DFT results

When Ag₃In₂Ga₂ (C2/m, #12) is calculated with r²SCAN, the ρλ product along the least favorable axis is 16.5 ×10⁻¹⁶ Ω m².
When ScMg3Pd3 (R3m) is calculated with r²SCAN, the average Bader volume of Sc is 12.3 Å3, the average Bader volume of Mg is 6.7 Å3 and the average Bader volume of Pd is 31.5 Å3.
When HfPt9In2 (P4/mmm) is calculated with r²SCAN, the number of electrons in occupied 5d states per Hf atom is 2.9, the centroid of the occupied Hf 5d PDOS (EF = 0) is -3.75 eV, the number of electrons in occupied 5d states per Pt atom is 9.0, the centroid of the occupied Pt 5d PDOS (EF = 0) is -3.28 eV, the number of electrons in occupied 5s states per In atom is 1.2 and the centroid of the occupied In 5s PDOS (EF = 0) is -6.27 eV.
We ran r²SCAN on Ca₃Ag₃Zn₂ (Cmcm, #63) and found that its reflectance at 450 nm is 72 %, its reflectance at 550 nm is 74 %, its reflectance at 633 nm is 73 % and its reflectance at 650 nm is 73 %.
When YPdZn (Cmcm, #63) is calculated with r²SCAN, the ε2^inter(0.5 eV) is 49, the ε2^inter(0.75 eV) is 38, the ε2^inter(1 eV) is 39, the ε2^inter(1.25 eV) is 26, the ε2^inter(1.5 eV) is 19 and the ε2^inter(2 eV) is 11.
We ran r2SCAN+U on Na₆FeF₈ (Immm, #71) and found that its formation energy relative to the convex hull is 11 meV atom⁻¹ and its crystal density is 2.95 g cm⁻³.
When TiPd₉In₂ (P4/mmm, #123) is calculated with r²SCAN, the L* is 86, the CIE 1976 a* coordinate is -1, the CIELAB yellow-blue coordinate b* is 8 and the C*ab is 8.
When Ba₄AlP₄ (P4₂/nmc, #137) is calculated with r2SCAN+rVV10, the average Bader volume of Ba is 29.2 Å3, the average Bader volume of Al is 6.4 Å3 and the average Bader volume of P is 39.8 Å3.